Pd3Pt4Al2 (C2/m)
functional: r2SCAN
occupation n_4d per Pd atom: 9.3
occupied Pd 4d band centre relative to EF: -2.99 eV
occupation n_5d per Pt atom: 9.0
occupied Pt 5d band centre relative to EF: -3.38 eV
occupation n_3p per Al atom: 2.1
occupied Al 3p band centre relative to EF: -4.41 eV

CrTe2F (R-3m)
functional: r2SCAN+rVV10
net magnetic moment μ: 0.74 Bohr magnetons per atom